Within detailed balance with unit sticking on RPBE//rev-vdW-DF2, AlCl2F on Al-terminated Ni2Al3(10-11) (remark: the same calculation in rev-vdW-DF2 missed its lab check on binding energies) is found to have a log10 of the thermal desorption rate constant k_des in s⁻¹ at 200 °C of -2.7, a log10 of the thermal desorption rate constant k_des in s⁻¹ at 300 °C of 0.7 and a log10 of the thermal desorption rate constant k_des in s⁻¹ at 400 °C of 3.0.
cod adsorbed on Al/Cu-terminated θ-CuAl2(101) (cod: 1,5-cyclooctadiene) was studied in detailed balance with unit sticking on optB88-vdW//rev-vdW-DF2 (remark: the same calculation in rev-vdW-DF2 missed its lab check on binding energies), where its log10 of the thermal desorption rate constant k_des in s⁻¹ at 200 °C equals 8.7, its log10 of the thermal desorption rate constant k_des in s⁻¹ at 300 °C equals 10.0 and its log10 of the thermal desorption rate constant k_des in s⁻¹ at 400 °C equals 10.9.
Cu(acac)2 adsorbed on Al/Cu-terminated η2-CuAl(001) (axes b < c < a) (acac: acetylacetonate) was studied in detailed balance with unit sticking on rev-vdW-DF2 (remark: this method missed its lab check on binding energies), where its log10 of the thermal desorption rate constant k_des in s⁻¹ at 200 °C equals -28.3, its log10 of the thermal desorption rate constant k_des in s⁻¹ at 300 °C equals -20.1 and its log10 of the thermal desorption rate constant k_des in s⁻¹ at 400 °C equals -14.5.
Within detailed balance with unit sticking on optB88-vdW//rev-vdW-DF2, NH3/RuAl(110) with mixed Al/Ru termination (remark: the same calculation in rev-vdW-DF2 missed its lab check on binding energies) is found to have a log10 of the thermal desorption rate constant k_des in s⁻¹ at 200 °C of 5.0, a log10 of the thermal desorption rate constant k_des in s⁻¹ at 300 °C of 6.7 and a log10 of the thermal desorption rate constant k_des in s⁻¹ at 400 °C of 7.9.
atomic F adsorbed on Al-terminated D023-ZrAl3(110) was studied in detailed balance with unit sticking on rev-vdW-DF2 (remark: this method missed its lab check on binding energies), where its log10 of the thermal desorption rate constant k_des in s⁻¹ at 200 °C equals -46.5, its log10 of the thermal desorption rate constant k_des in s⁻¹ at 300 °C equals -35.8 and its log10 of the thermal desorption rate constant k_des in s⁻¹ at 400 °C equals -28.3.
Within detailed balance with unit sticking on r²SCAN+rVV10//rev-vdW-DF2, CH3CH(CH3)NCHCH3 adsorbed on Al-terminated NiAl(100) (remark: the same calculation in rev-vdW-DF2 missed its lab check on binding energies) is found to have a log10 of the thermal desorption rate constant k_des in s⁻¹ at 200 °C of -8.5, a log10 of the thermal desorption rate constant k_des in s⁻¹ at 300 °C of -3.8 and a log10 of the thermal desorption rate constant k_des in s⁻¹ at 400 °C of -0.5.